We ran DFT-r2SCAN on HfNb$_2$N (P4/nmm, No. 129) (remark: doubtful: the average over energy may be far from the value at the Fermi level itself, and can even change the other way) and found that its density of states within about 0.2 eV of the Fermi level is 0.767 states/eV per atom.
When TiTe$_4$ (P4/mcc, No. 124) is calculated with DFT-PBEsol, the density of states within about 0.2 eV of the Fermi level is 0.265 states/eV per atom, the shear modulus (Hill average) is 22.86 GPa, the Young's modulus (Hill average) is 56.75 GPa, the elastic constant C11 is 88.38 GPa, the elastic constant C12 is 16.02 GPa and the elastic constant C13 is 22.83 GPa.
When KCoO$_2$ (P4/nmm, No. 129) (+2% isotropic strain within the (001) plane) is calculated with LDA+U (remark: not the ground state), the largest spin moment on one atom is 2.986 μB.
We ran DFT-r2SCAN on Cd4S3Se (I4/mmm) (+2% uniaxial strain along [100]) and found that its computed band gap is 0.40 eV.
We ran PET-OMat-S (machine-learned potential) on Zr$_2$AuZn (Pmmm, No. 47) and found that its shear modulus (Hill average) is 38.63 GPa, its Young's modulus (Hill average) is 103.8 GPa, its Poisson's ratio (Hill average) is 0.343, its longitudinal speed of sound in a polycrystal is 4.101 km/s, its transverse speed of sound in a polycrystal is 2.006 km/s and its elastic Debye temperature is 250.4 K.
When Hf$_2$Nb$_2$Ga (I4/mmm, No. 139) is calculated with DFT-PBEsol, the elastic constant C33 is 185.6 GPa, the elastic constant C44 is 58.22 GPa, the Drude plasma energy (mean over directions) is 5.061 eV, the Drude plasma energy (in the basal plane) is 5.763 eV, the Drude plasma energy (along c) is 3.227 eV and the resistivity times mean free path, ρλ (mean over directions) is 8.912 10⁻¹⁶ Ω m².
When Mg$_3$Cd$_3$Zn$_2$O$_8$ (P4mm, No. 99) is calculated with optB88-vdW+U, the computed smallest direct gap is 1.551 eV.
We ran DFT-PBEsol on 2H-copper aluminum oxide (under an applied pressure of 12 GPa) and found that its lowest optical phonon at the zone centre (negative if imaginary) is 64.81 cm⁻¹, its mean lattice thermal conductivity at 300 K is 87.33 W/(m K), its lattice thermal conductivity across the c axis at 300 K is 84.36 W/(m K), its lattice thermal conductivity along the c axis at 300 K is 93.28 W/(m K) and its mean lattice thermal conductivity at 300 K with a single isotope of each element is 88.84 W/(m K). As measured, CuAlO2 (delafossite, R-3m) at ambient pressure has a thermal conductivity of 3.5 W/(m K) (298 K, bulk material) and a thermal conductivity of 3.5 W/(m K) (298 K).